Computed values

PBEsol gives ordered Ge₂.₅Si₀.₅N₄ (R3̄m) a lattice constant a of 5.765 Å, a lattice constant c of 14.10 Å, a density of 6.180 g/cm³, a mean distance to the nearest neighbour of 1.907 Å, a shortest distance from Ge to its first shell of neighbours of 1.872 Å and a longest distance from Ge to its first shell of neighbours of 1.991 Å.
PBE predicts that an atomically thin sheet of TiSnS₄ (uniaxial Δa/a0 = +3%, with a the shortest lattice vector) has a lattice constant a of 3.656 Å, a lattice constant b of 6.248 Å, a mean distance to the nearest neighbour of 2.495 Å, a height between the outermost atoms of 2.875 Å, a shortest distance from Ti to its first shell of neighbours of 2.477 Å and a longest distance from Ti to its first shell of neighbours of 2.482 Å.
PBEsol gives Sr₂TiMnO₆ (P4/mmm) (+0.8% (001) biaxial strain) (remark: not the ground state) a lattice constant a of 3.888 Å, a lattice constant c of 7.618 Å, a density of 5.394 g/cm³, a mean distance to the nearest neighbour of 2.068 Å, a shortest distance from O to its first shell of neighbours of 1.862 Å and a longest distance from O to its first shell of neighbours of 1.947 Å.
PBEsol gives KTaO₃ (Pm3̄m) a lattice constant a of 3.991 Å, a density of 7.002 g/cm³, a mean distance to the nearest neighbour of 2.161 Å, a shortest distance from K to its first shell of neighbours of 2.822 Å and a longest distance from K to its first shell of neighbours of 2.822 Å. Measurements on it find a = 3.989 Å (single crystal) and a density of 7.013 g/cm³ (perovskite type, X-ray cell volume).
PBEsol gives TiCoNiSi₆ (I4mm) (external pressure of 6 GPa) a lattice constant a of 3.585 Å, a lattice constant c of 18.79 Å, a density of 4.594 g/cm³, a mean distance to the nearest neighbour of 2.310 Å and a mean distance from the Ti site to its 8 nearest neighbours of 2.592 Å.
PBEsol gives InGaAl₂P₄ (P3m1) (+1.5% (0001) biaxial strain) a lattice constant a of 3.980 Å, a lattice constant c of 12.84 Å, a density of 3.416 g/cm³, a mean distance to the nearest neighbour of 2.393 Å, a shortest distance from Al to its first shell of neighbours of 2.364 Å and a longest distance from Al to its first shell of neighbours of 2.413 Å.
PBE predicts that Ti3Co2Si3 (P63/mcm) has a lattice constant a of 7.060 Å and a lattice constant c of 4.901 Å.
PBEsol gives L12 CoPd₃ a lattice constant a of 3.798 Å, a density of 11.46 g/cm³ and a mean distance to the nearest neighbour of 2.686 Å.
PBE predicts that ordered CsBr₀.₅I₀.₅ (P4/mmm) (-1.5% (001) biaxial strain) has a lattice constant a of 4.455 Å, a lattice constant c of 9.121 Å, a density of 4.335 g/cm³, a mean distance to the nearest neighbour of 3.856 Å, a shortest distance from Br to its first shell of neighbours of 3.823 Å and a longest distance from Br to its first shell of neighbours of 3.823 Å.
PBE gives ordered CoGa₀.₅Al₀.₅ (P4/mmm) a lattice constant a of 2.876 Å, a lattice constant c of 5.741 Å, a density of 7.505 g/cm³, a mean distance to the nearest neighbour of 2.487 Å, a shortest distance from Co to its first shell of neighbours of 2.485 Å and a longest distance from Co to its first shell of neighbours of 2.493 Å.
LDA gives Mo₂TaNbO₈ (Cmm2) (-4.5% (001) biaxial strain) a lattice constant a of 6.565 Å, a lattice constant b of 6.577 Å, a lattice constant c of 5.984 Å, a density of 7.632 g/cm³, a mean distance to the nearest neighbour of 1.929 Å and a shortest distance from O to its first shell of neighbours of 1.863 Å.
PBE predicts that CoCuAl₄ (R3̄m) has a lattice constant a of 4.052 Å, a lattice constant c of 19.85 Å, a density of 4.067 g/cm³ and a mean distance to the nearest neighbour of 2.437 Å.
PBE gives InGaAlP₃ (Imm2) (-1.5% (001) biaxial strain) a lattice constant a of 3.930 Å, a lattice constant b of 3.936 Å, a lattice constant c of 17.24 Å, a density of 3.791 g/cm³, a mean distance to the nearest neighbour of 2.409 Å and a shortest distance from Al to its first shell of neighbours of 2.378 Å.
PBEsol predicts that TiMoH (Cm) has a lattice constant a of 4.748 Å, a lattice constant b of 3.086 Å, a lattice constant c of 4.559 Å, a density of 7.252 g/cm³, a mean distance to the nearest neighbour of 1.855 Å and a β of the conventional cell of 96.90 °.
PBEsol gives ordered Mg₀.₅Zn₀.₅O (P6̄m2) a lattice constant a of 3.475 Å, a lattice constant c of 4.281 Å, a density of 4.513 g/cm³, a mean distance to the nearest neighbour of 2.006 Å and a shortest distance from Zn to another atom of 2.006 Å.
PBE gives MnCoPtPd (Pmm2) (-1.5% strain applied along the [100] axis) a lattice constant a of 2.709 Å, a lattice constant b of 3.732 Å, a lattice constant c of 5.481 Å, a density of 12.45 g/cm³, a mean distance to the nearest neighbour of 2.670 Å and a shortest distance from Mn to its first shell of neighbours of 2.691 Å.